DFT results

ZrNbMo2SiGe [Pm], 1 + 1 superlattice by r2SCAN => DOS within ~0.4 eV of EF 0.572 states/eV per atom
ZnMgSrBaN [Pmmm, no. 47], 3:3 superlattice by HSE12 => DOS within ~0.4 eV of EF 0.535 states/eV per atom
PdNb2 [I4/mcm, no. 140] by WC => DOS within ~0.4 eV of EF 1.051 states/eV per atom
Al3Zr2 [Fdd2, no. 43] by LAK => DOS within ~0.4 eV of EF 0.504 states/eV per atom
PtFe2Nb [P4/mmm, no. 123] by r2SCAN => DOS within ~0.4 eV of EF 0.551 states/eV per atom, near-EF spin polarization -70.12 %, highest spin magnetic moment among all atomic sites 2.091 μ_B
Ni3PtCo2 [P3m1, no. 156] by PBEsol => DOS within ~0.4 eV of EF 1.282 states/eV per atom, near-EF spin polarization -65.92 %, highest spin magnetic moment among all atomic sites 1.773 μ_B
AgPtIr2W2Mo2 [Pmm2, no. 25], 1:1 superlattice by PBEsol => DOS within ~0.4 eV of EF 0.565 states/eV per atom
GaNiSc [Imma, no. 74] by MS-PBEl => DOS within ~0.4 eV of EF 0.648 states/eV per atom